Computed values

clean (0001) surface of ruthenium in comparison with amorphous SiO₂ bearing 4.1 OH per square nanometer, initial uptake of (ethylcyclopentadienyl)(pyrrolyl)ruthenium after the inhibitor aniline (100 Pa; a full layer wherever it stays), under 10 Pa of precursor
functional: transition-state theory on r2SCAN+rVV10 (no better than guessing on published processes)
remark: this method missed its lab check on sticking probabilities; first steps on ideal surfaces, not a film's selectivity; one patch of a glass that a learned potential made; the limits are for a further step that takes 1 s or no time; the slab has a lower form; this approach missed its lab check on selectivity; uptake on Ru(0001) may be too high; uptake on SiO2 is rough
minimum log10 ratio of the uptake rate on Ru(0001) to that on SiO₂ at 150 °C: 0.0
upper bound for the uptake rate on Ru(0001) relative to that on SiO₂, as log10, at 150 °C: 7.1